r2SCAN gives substitutional P on the Ni site (PNi) in NiSi (No. 62) (remark: not checked against measurements) a formation energy relative to that of P's most stable site (extreme Ni-rich limit, where a native defect costs no energy) of 4.26 eV, a formation energy relative to that of P's most stable site (extreme Si-rich limit, where a native defect costs no energy) of 0.05 eV and a formation energy relative to that of P's most stable site (chemical potentials midway between their two extremes) of 2.15 eV.
RPBE predicts that interstitial P in Rh (Fm-3m) (remark: not checked against measurements) has a formation energy relative to that of P's most stable site of 0.72 eV.
RPBE gives substitutional P on the Si site (P_Si) in VSi2 (No. 180) (remark: not checked against measurements) a formation energy relative to that of P's most stable site (extreme V-rich limit, where a native defect costs no energy) of 0.00 eV, a formation energy relative to that of P's most stable site (extreme Si-rich limit, where a native defect costs no energy) of 0.00 eV and a formation energy relative to that of P's most stable site (chemical potentials midway between their two extremes) of 0.00 eV.
RPBE predicts that off-center P on Ti's site in TiSi2 (No. 63) (remark: not checked against measurements) has a formation energy relative to that of P's most stable site (extreme Ti-rich limit, where a native defect costs no energy) of 4.18 eV, a formation energy relative to that of P's most stable site (extreme Si-rich limit, where a native defect costs no energy) of 0.90 eV and a formation energy relative to that of P's most stable site (chemical potentials midway between their two extremes) of 2.54 eV.
r2SCAN gives P on Co's site in CoSi2 (Fm-3m) (remark: not checked against measurements) a formation energy relative to that of P's most stable site (extreme Co-rich limit, where a native defect costs no energy) of 1.02 eV, a formation energy relative to that of P's most stable site (extreme Si-rich limit, where a native defect costs no energy) of 0.00 eV and a formation energy relative to that of P's most stable site (chemical potentials midway between their two extremes) of 0.31 eV.
r2SCAN gives a substitutional P dopant (PAg) in Ag (No. 225) (remark: not checked against measurements) a formation energy relative to that of P's most stable site of 0.00 eV.
r2SCAN predicts that P on Al's site in NiAl (Pm-3m) (remark: not checked against measurements) has a formation energy relative to that of P's most stable site (extreme Ni-rich limit, where a native defect costs no energy) of 0.00 eV, a formation energy relative to that of P's most stable site (extreme Al-rich limit, where a native defect costs no energy) of 0.00 eV and a formation energy relative to that of P's most stable site (chemical potentials midway between their two extremes) of 0.00 eV.
RPBE gives a substitutional P dopant (PNb) in Nb (No. 229) (remark: not checked against measurements) a formation energy relative to that of P's most stable site of 0.00 eV.